We ran r2SCAN meta-GGA on cubic Co2LiSn [#225] (lattice parameters set to Co2FeSn values) and found that its average nearest-neighbour interatomic distance is 2.582 Å and its average distance from the Li site to its 8 nearest neighbors is 2.582 Å.
When monoclinic Ti7MnGe4 [#12] is calculated with DFT (PBEsol), the average volume per atom is 15.1 A^3/atom.